Simulation summary

MS0 run on LaYSc6 in P-6m2, No. 187, neutral V_Sc (site 2 of 2), 24-atom supercell finished: electronic DOS in a window of about ±0.4 eV centered on the Fermi energy = 1.525 states/eV per atom
SevenNet-l3i5 (machine-learned potential) run on Ta4Al5 in I4/mmm, No. 139 finished: volume per atom = 16.6 Å³/atom